DFT results

Crystal	System	Method	Remark	Thermodynamic threshold energy at 0 K [eV]
the gas-phase ion-pair formation e⁻ + AlH(OMe)2 → Al(OMe)2⁺ + H⁻ + e⁻	-	B2GP-PLYP-D3(BJ)//ωB97X-D3(BJ)	not checked against measurements	9.83
dissociative ionization of gaseous SeCl(NH2) into Se(NH2) + Cl⁺ + 2 e⁻ by electron impact	-	B2GP-PLYP-D3(BJ)//ωB97X-D3(BJ)	not checked against measurements	15.37
gas-phase dissociative ionization e⁻ + GaMe(NiPr2) → GaMe + NiPr2⁺ (rearranged) + 2 e⁻	-	PBE0-D3(BJ)//ωB97X-D3(BJ)	not checked against measurements	6.64
gas-phase dissociative ionization e⁻ + ZnEt2(thf) → ZnEt2⁺ + THF + 2 e⁻	thf: tetrahydrofuran	PBE0-D3(BJ)//ωB97X-D3(BJ)	not checked against measurements	8.21
dissociative electron attachment to gas-phase CdH2 yielding CdH⁻ + H	-	r2SCAN-D4//ωB97X-D3(BJ)	not checked against measurements	2.06
the gas-phase dissociative ionization e⁻ + AsHEt → AsH⁺ + C2H5 + 2 e⁻	-	CCSD(T)//ωB97X-D3(BJ)	not checked against measurements	11.88
gas-phase dissociative ionization e⁻ + SnMe3(vinyl) → SnMe3⁺ + C2H3 + 2 e⁻	-	r2SCAN-D4//ωB97X-D3(BJ)	not checked against measurements	9.41
the gas-phase dissociative electron attachment e⁻ + TiCpF2 → TiCpF + F⁻	-	PBE0-D3(BJ)//ωB97X-D3(BJ)	not checked against measurements	2.79
dissociative attachment process e + CHF2CHF → H⁻ + C2HF3 in the gas phase	parent molecule: 1,2,2-trifluoroethyl radical	B2GP-PLYP-D3(BJ)//ωB97X-D3(BJ)	not checked against measurements	1.33
gas-phase dissociative electron attachment e⁻ + InH2Me → InHMe + H⁻	-	B2GP-PLYP-D3(BJ)//ωB97X-D3(BJ)	not checked against measurements	2.43
the gas-phase ion-pair formation e⁻ + IrOF3 → IrOF2⁺ + F⁻ + e⁻	-	ωB97M-V//ωB97X-D3(BJ)	not checked against measurements	10.03
gas-phase dissociative ionization e⁻ + SeMe(iPr) → Se(iPr)⁺ + CH3 + 2 e⁻	-	B2GP-PLYP-D3(BJ)//ωB97X-D3(BJ)	not checked against measurements	11.06
electron-induced dipolar dissociation of gaseous NiF2 into F⁻ and NiF⁺	-	CCSD(T)//ωB97X-D3(BJ)	not checked against measurements	11.11
the gas-phase dissociative electron attachment e⁻ + WF2(NH2) → WF2 + NH2⁻	-	PBE0-D3(BJ)//ωB97X-D3(BJ)	not checked against measurements; a ground state's spin is unsure	3.38
the gas-phase ion-pair formation e⁻ + Hf(OEt) → Hf⁺ + OEt⁻ + e⁻	-	B2GP-PLYP-D3(BJ)//ωB97X-D3(BJ)	not checked against measurements; an atom's spin-orbit lowering may be too small	10.19
gas-phase dissociative electron attachment e⁻ + Ni(vtms)(CO)2 → Ni(vtms)(CO)⁻ + CO	vtms: vinyltrimethylsilane	ωB97M-V//ωB97X-D3(BJ)	not checked against measurements; the double hybrid and the other functionals disagree	0.84
gas-phase dissociative electron attachment e⁻ + Rh(cod) → Rh⁻ + cod	cod: 1,5-cyclooctadiene	PBE0-D3(BJ)//ωB97X-D3(BJ)	not checked against measurements; an atom's spin-orbit lowering may be too small	1.91
the gas-phase ion-pair formation e⁻ + BMe2(CH2tBu) → BMe(CH2tBu)⁺ + CH3⁻ + e⁻	-	r2SCAN-D4//ωB97X-D3(BJ)	not checked against measurements	9.92
dissociative ionization of gaseous TaCl5(PH3) into TaCl4(PH3) + Cl⁺ + 2 e⁻ by electron impact	-	B2GP-PLYP-D3(BJ)//ωB97X-D3(BJ)	not checked against measurements	16.65
the gas-phase dissociative ionization e⁻ + Fe(O2CH)2 → Fe(O2CH)⁺ + O2CH + 2 e⁻	-	r2SCAN-D4//ωB97X-D3(BJ)	not checked against measurements	12.07
the gas-phase dissociative electron attachment e⁻ + SnF4(NCMe) → SnF3(NCMe) + F⁻	NCMe: acetonitrile	ωB97M-V//ωB97X-D3(BJ)	not checked against measurements	1.42
the gas-phase dissociative ionization e⁻ + TeOCl2 → TeOCl⁺ + Cl + 2 e⁻	-	r2SCAN-D4//ωB97X-D3(BJ)	not checked against measurements	11.84
the gas-phase dissociative electron attachment e⁻ + IrMe → Ir⁻ + CH3	-	CCSD(T)//ωB97X-D3(BJ)	not checked against measurements	1.21
gas-phase ion-pair formation e⁻ + MoMe6 → MoMe5⁺ (rearranged) + CH3⁻ + e⁻	-	r2SCAN-D4//ωB97X-D3(BJ)	not checked against measurements	7.48